an N dangling bond (backed by three Ga) with added F near the interface of Al2O3 on GaN(0001), 1.3 Å into the GaN from interface 2, the N face, (000-1), of GaN against Al2O3 | HISS (remark: one site in one model; a lower structure may be missing; the passivant doesn't stay bonded at the defect; the defect moves or rebonds away from this site; its depth differs with its charge; the same calculation in HSE06 missed its lab check) | thermodynamic charge transition level ε(-1/-2) referenced to the GaN valence band maximum: 2.49 eV
As dangling-bond defect (two As–Ga back bonds, one As–Al) in the interfacial region of Al₂O₃ on As-terminated GaAs(001), 1.0 Å into the GaAs from interface 2, the lower As-terminated (001) face of GaAs against Al2O3, total charge 0, reaction: As-H + H2O → As-OH + H2 | HISS (remark: one path at one site in one model; more than one step, with one saddle converged; not checked against measurements) | forward energy barrier: 2.87 eV | E_TS − E_FS: 3.05 eV
single Au atom adsorbed at an A-type, square-microfaceted step of Zn(0001) | transition-state theory on PBEsol with r²SCAN+rVV10's prefactor (remark: the same calculation in r2SCAN+rVV10 missed its lab check on barriers; probably depends on the cell's size; the prefactor is assumed, and may be tenfold off; only a scale, as the barrier is under 3 kT) | frequency per pathway of exchange descent at the step edge at 25 °C: 6.6e+11 s⁻¹ | frequency per pathway of exchange descent at the step edge at 100 °C: 7.6e+11 s⁻¹ | frequency per pathway of exchange descent at the step edge at 250 °C: 8.8e+11 s⁻¹ | frequency per pathway of exchange descent at the step edge at 400 °C: 9.6e+11 s⁻¹
CH₂CH₂OH on I-precovered Mo(110) (5.3 I/nm²), 1.12 nm² cell | rev-vdW-DF2 (remark: this method missed its lab check on clean surfaces) | energy of formation from CH₄(g), H₂O(g) and H₂(g): 1.62 eV | coverage-induced change in adsorption energy from the clean surface (positive if weaker): 0.73 eV
O vacancy with added F near the interface of SiO₂ on Si₀.₇₅Ge₀.₂₅(001) strained to Si, 5.6 Å into the amorphous SiO2 from interface 1 | HSE (remark: one site in one model; this method missed its lab check) | thermodynamic charge transition level ε(+1/0) referenced to the Si₀.₇₅Ge₀.₂₅ valence band maximum: 0.78 eV | thermodynamic charge transition level ε(0/-1) referenced to the Si₀.₇₅Ge₀.₂₅ valence band maximum: 0.90 eV
GeH₂(CH₂CH₃)₂ + Zn(C₂H₅)₂ → GeH(CH₂CH₃)₃ + ZnH(C₂H₅) (gas-phase ligand exchange) | ωB97X-D3(BJ) | length of the reacting Ge–H bond in the first reactant: 1.54 Å | Mayer bond order of the first reactant's reacting germanium–hydrogen bond: 0.95 | Hirshfeld partial charge on the Ge atom of the first reactant: 0.31 e | d(Zn–C) of the reacting bond in the second reactant: 1.96 Å | Mayer bond order (MBO) of the reactive Zn–C bond in the second reactant: 0.97 | Hirshfeld charge at the Zn center of the second reactant: 0.48 e
sinoite (disilicon dinitride oxide), Sc_Si, charge +1, spin 1, about C1 symmetry, nucleus: Si with 1 O at 1.61 Å and 3 N at 1.70 to 1.73 Å, 3.36 Å from the atom with the most spin | HSE (remark: the isotropic part lacks core polarization) | ²⁹Si principal hyperfine coupling constant (smallest in magnitude): 13.3 MHz | median-magnitude eigenvalue of A(²⁹Si): 13.6 MHz | ²⁹Si principal hyperfine coupling constant of largest magnitude: 14.2 MHz
the aqueous cleavage of the Si-F bond of Si(OH)3-F by acid hydrolysis with H3O⁺, no further explicit waters, etchant at 1 mol/L, associative path | ωB97M-V/C-PCM//B3LYP-D4 (remark: this method missed its lab check; with so few waters the barrier may be far off) | largest free energy barrier at 25 °C measured from the reactants or any preceding minimum: 128.9 kJ/mol | common logarithm of the transition-state theory (TST) rate per bond per second in 1 molar etchant at 25 °C: -9.8
α-cristobalite SiO₂(101) surface with 4.9 single silanol groups per nm², band of the skeletal bend at CH bonded to two C and Ru (mixed with the bend of CH bonded to two C and Ru; skeletal bend at Ru bonded to five C and two O; the higher in wavenumber of 2 such; one mode per cell) at the reacting site before the step O-Ru(EtCp)* + N2H4 → O-Ru(NHNH2)* + EtCpH (earlier: Ru(EtCp)(dmpd) binds at O-H and loses dmpd as Hdmpd; dmpd = 2,4-dimethylpentadienyl), 1.6 nm² cell | rev-vdW-DF2 (remark: such values missed their lab check in r2SCAN+rVV10) | harmonic vibrational wavenumber ν̃: 798 cm-1
Ni₂Al₃ (space group P-3m1, no. 164), Au_Ni, rich limits set by the pure elements or spontaneous vacancies, ignoring other compounds | r²SCAN (remark: not checked against measurements) | Au impurity formation energy in the Ni-rich limit, referenced to bulk Au: 0.72 eV | Au impurity formation energy in the Al-rich limit, referenced to bulk Au: -0.88 eV
Rh(acac)3 on the B-covered Rh(211) surface (B coverage 11.2 nm⁻²), 1.78 nm² cell, acac: acetylacetonate | r²SCAN+rVV10//rev-vdW-DF2 (remark: the same calculation in rev-vdW-DF2 missed its lab check on clean surfaces; the surface itself rearranges; the slab's lower magnetic state isn't used) | ΔE_ads (negative for stable adsorption): -3.14 eV
zinc-blende AlAs (space group F-43m), vacancy of Al, net spin 3 μB at charge 0 and 2 μB at charge -1 | DD-r²SCAN (remark: the spin is unsure; such values missed their lab check) | E_rel (q = 0, from the q = -1 geometry): 0.26 eV | electron–phonon coupling strength (Huang–Rhys factor) in charge state 0, from the geometry of charge state -1: 21 | effective phonon frequency ħΩ for charge state 0 in the 0/-1 configuration coordinate diagram: 11 meV | E_rel (q = -1, from the q = 0 geometry): 0.33 eV | electron–phonon coupling strength (Huang–Rhys factor) in charge state -1, from the geometry of charge state 0: 22 | effective phonon frequency ħΩ for charge state -1 in the 0/-1 configuration coordinate diagram: 14 meV
atomic I coadsorbed with acetylacetonate on Ru(0001) (acac preadsorbed at 2.5 per nm²), 1.59 nm² cell, acac: acetylacetonate | RPBE//rev-vdW-DF2 (remark: the same calculation in rev-vdW-DF2 missed its lab check on clean surfaces; the clean surface's cell may differ in width) | coverage-induced change in adsorption energy from the clean surface (positive if weaker): 0.17 eV
pristine hexagonal La₂O₃(0001), surface O atom (bonded to O and 3 La; 1.5 Å below the adsorbate-free surface's top heavy atom) beside reacted XeF2 (split into Xe (on La) and 2 × F (on La)), coverage 0.83 per nm² | r²SCAN on r²SCAN+rVV10 geometries (remark: other products may be lower; a little less sure, as it converged slowly) | Bader atomic charge q(O) in the core-hole final state, hole charge counted: -0.45 e
Fe(110) with a single adatom, reaction Fe* + 2 Hhfac(g) → Fe(hfac)2(g) + H2(g) at the added Fe atom (originally bonded to 4 Fe), 1.44 nm² cell | RPBE//r²SCAN+rVV10 (remark: not checked against measurements) | total reaction energy per atom removed: -0.63 eV
(Zn + Ta)-doped rutile TiO₂ (12-f.u. cell, Ti sites substituted with 2 Zn and 4 Ta), lowest arrangement found, stress-free, space group Cmmm, the ideal rutile cell's axes a ≤ b, single domain at 0 K and fixed strain | r²SCAN+rVV10 with PBEsol's Born charges and ε∞ (remark: this method missed its lab check; undoped rutile TiO2 comes out much too soft) | lowest principal value of the static dielectric constant κ: 85.7 | principal static dielectric constant ε_2 (ε_1 ≤ ε_2 ≤ ε_3): 133 | static dielectric constant ε_s (largest principal component): 134
ZrO2 (space group P42/nmc), tetragonal structure, in tension along [100], other stresses relaxed | RPBE (remark: past the first instability in r2SCAN) | true stress at 10% tensile strain: 8.01 GPa
perovskite SrZrO3 with 1 Ga for Zr and 1 F for O in 8 formula units, lowest arrangement found, stress-free, space group P1, pseudocubic axes a ≤ b ≤ c, single domain at 0 K and fixed strain | LDA (remark: not checked against measurements; the cell is polar, so this may be a frozen ferroelectric's response) | ε_r along c between E = −1 and +1 MV/cm: 33.9 | induced polarization P_ind at E = 1 MV/cm (along c, stiffer polarity): 2.90 μC/cm² | stored energy per unit volume at 1 MV/cm applied along c in the stiffer sense: 1.45 J/cm³ | induced polarization P_ind at E = 1 MV/cm (along c, softer polarity): 2.93 μC/cm² | electrostatic energy density stored under a field of 1 MV/cm applied in the softer sense of the c axis: 1.46 J/cm³
amorphous phase of In-Ga-Zn-O with 3:1:2 cation stoichiometry, O atom (bonded to 1 In, 1 Ga and 2 Zn; to 1 In, 1 Ga and 1 Zn without the defect; 3.69 Å from the defect) at an O vacancy holding one H (charge -1; as H on metal; the missing O was bonded to 1 In and 2 Zn; nearest metals Zn at 1.8 Å, In at 1.9 Å, Zn at 1.9 Å, In at 3.1 Å and Ga at 3.5 Å) | r²SCAN (remark: not checked against measurements; a learned potential made the glass; it may ionize in a larger cell; metals trap two of the electrons, and in HSE06 such forms are almost never as stable as charge +1; without the cell's charged background, about 0.2 eV higher per unit of positive charge; with the core hole its sign may differ) | initial-state O 1s core-level shift (CLS) from the mean O binding energy in the defect-free film: -0.10 eV | initial-state contribution to the O 1s binding energy shift, referenced to the same atom with no defect present: -0.04 eV
the reaction Ti(CH3)Cl3* + H* → TiCl3* + CH4* on Al-terminated γ-TiAl(110) precovered with 8.8 H per nm², 1.37 nm² cell | harmonic transition-state theory on r²SCAN+rVV10//rev-vdW-DF2 (remark: the same calculation in rev-vdW-DF2 missed its lab check on clean surfaces' barriers; the energy of spin polarization is rev-vdW-DF2's; the slab's lower magnetic state isn't used; may be too fast, as any rise to the separated fragments isn't counted) | log10 of the forward rate constant in site⁻¹ s⁻¹ at 200 °C and unit coverages: 4.1 | log10 of the forward rate constant in site⁻¹ s⁻¹ at 300 °C and unit coverages: 5.8 | log10 of the forward rate constant in site⁻¹ s⁻¹ at 400 °C and unit coverages: 7.0
InAl₃P₄ (space group P-43m, no. 215), Cl_P, an ordered alloy | r²SCAN | nearest-neighbour Cl–Al distance, charge state 0: 2.31 Å | magnitude of the Cl displacement from its lattice site for defect charge 0: 1.04 Å
4H-silicon carbide (space group P6₃mc, no. 186), V_C–F_C, on the quasi-cubic site of C and the quasi-cubic site of C, net spin 0 μB at charge +1 and 1 μB at charge 0, in a metastable form at charge +1 | r²SCAN (remark: one vibration describes it poorly; such values missed their lab check) | electron–phonon coupling strength (Huang–Rhys factor) in charge state +1, from the geometry of charge state 0: 18 | effective phonon frequency ħΩ for charge state +1 in the +1/0 configuration coordinate diagram: 28 meV | electron–phonon coupling strength (Huang–Rhys factor) in charge state 0, from the geometry of charge state +1: 13 | effective phonon frequency ħΩ for charge state 0 in the +1/0 configuration coordinate diagram: 37 meV | emission linewidth at 0 K for electron capture by the +1 charge state: 0.25 eV | emission FWHM at 0 K for hole capture in charge state 0: 0.31 eV
monoclinic HfO2(001) on amorphous SiO2, O atom (bonded to 2 Si at 1.63 Å and 1 Hf at 2.79 Å; 4.2 Å from the defect's centre; 1.7 Å into the amorphous SiO2 from the interface) at an O vacancy (charge +2; 0.6 Å into the amorphous SiO2 from the interface) in a stack | PBEsol ΔSCF on HSE06 geometries (remark: atoms' shifts narrowly missed their lab check; one small model of the interface; includes this model's interface dipole) | shift in the oxygen 1s binding energy from its average in the interior of the monoclinic HfO₂ in the structure without the defect: 2.27 eV | O 1s binding-energy shift excluding final-state screening, referenced to the average inside monoclinic HfO₂ without the defect: 0.95 eV | core-hole screening contribution to the O 1s binding energy shift, referenced to the average over interior sites of defect-free m-HfO₂: 1.32 eV
otherwise uncovered AlN(11-20), reaction H2(g) + Cl* → H* + HCl(g) (exchange with a surface group; the molecule's H atom bonds to the surface group's Cl atom, and the rest of the molecule stays on the surface) at a surface Al atom, a neighbouring N bears H, 1.07 nm² cell | r²SCAN+rVV10 | outward dipole moment change Δμ per cell after the reaction step, relative to the surface before it, excluding any gas-phase product: 0.21 e Å
subsurface interstitial F under the Co/Si-terminated CoSi(100) surface, the most weakly bound atom of an adsorbed layer of 5.1 F atoms/nm² (4 per cell), with the others left on the surface, most stable site up to 2.15 Å deep | rev-vdW-DF2 (remark: this method missed its lab check on pure metals) | energy difference ΔE with respect to F at the surface adsorption site: 4.46 eV
HfZrO4 (space group Pc), C on O's site next to W on Hf's site, polar orthorhombic phase, Hf and Zr in alternate (001) planes, charge -1, spin 1/2, on the O site with 1 Hf and 2 Zr at a mean 2.11 Å, about C1 symmetry, nucleus: Hf with 7 O at 2.03 to 2.28 Å, 3.75 Å from the atom with the most spin | HSE (remark: hardly checked against measurements for such a metal; the isotropic part lacks core polarization) | ¹⁷⁷Hf principal hyperfine coupling constant (smallest in magnitude): 2.17 MHz | principal component of A(¹⁷⁷Hf) with the second-largest magnitude: 2.21 MHz | hafnium-177 hyperfine interaction tensor eigenvalue farthest from zero: 3.25 MHz
amorphous phase of In-Ga-Zn-O with 3:2:1 cation stoichiometry, O atom (bonded to 3 In and 1 Zn; 2.53 Å from the defect) at an O vacancy holding two H (charge +2; as one H on metal and a hydroxyl; the missing O was bonded to 2 In and 1 Ga; nearest metals In at 2.0 Å, In at 2.1 Å, Ga at 2.8 Å, Ga at 3.0 Å and Ga at 3.4 Å) | r²SCAN (remark: such values missed their lab check; a learned potential made the glass) | ¹⁷O C_Q: 2.87 MHz | η (EFG): 0.53
a-In-Ga-O (cation ratio In:Ga = 1:5), O atom (bonded to 1 In and 2 Ga; 3.79 Å from the defect) at an O vacancy holding two H (charge +2; as one H on metal and a hydroxyl; the missing O was bonded to 1 In and 2 Ga; nearest metals Ga at 1.8 Å, Ga at 1.9 Å, In at 2.5 Å, Ga at 3.2 Å and Ga at 3.6 Å) | LAK on r²SCAN geometries (remark: such values missed their lab check; a learned potential made the glass) | ¹⁷O C_Q: 4.58 MHz
SnS-type SnGeSeTe monolayer in which Ge and Te sit on the upper side and Sn and Se on the lower side, in a form with no polar shift, on the polar form's lattice | r²SCAN+rVV10 (remark: not checked against measurements) | total energy with respect to the polar structure: 103.15 meV per 4-atom cell
one He atom on free-standing graphene with a 16-atom hole (four rings, fused as in pyrene) whose 10 rim atoms are replaced by O | rev-vdW-DF2 on r²SCAN+rVV10 geometries (remark: r2SCAN+rVV10 missed its lab check on the few such cases measured) | energy of physisorption (negative if energetically favourable): -0.015 eV
a-In-Zn-O (cation ratio In:Zn = 1:3), O atom (bonded to 1 In and 3 Zn; to 1 In and 4 Zn without the defect; 3.06 Å from the defect) at an O vacancy holding two H (charge +2; as one H on metal and a hydroxyl; the missing O was bonded to 1 In and 3 Zn; nearest metals In at 1.9 Å, Zn at 2.2 Å, Zn at 2.2 Å, Zn at 2.3 Å and In at 3.3 Å) | r²SCAN (remark: such values missed their lab check; a learned potential made the glass) | ¹⁷O C_Q: 2.94 MHz | η (EFG): 0.17
amorphous GeS2, one Cl2 molecule | PBE0-D3(BJ) on r²SCAN+rVV10 geometries (remark: not checked against measurements; a learned potential made the glass; for the intact gas, which may also react with the glass) | energy of solution at the energetically preferred site (w.r.t. the free gas, negative means bound, median of 5 model cells): -0.51 eV